Calculated properties

According to rev-vdW-DF2, TeSe2 (space group R-3m) has a relative energy vs. the C2 polymorph of 16.84 meV atom⁻¹.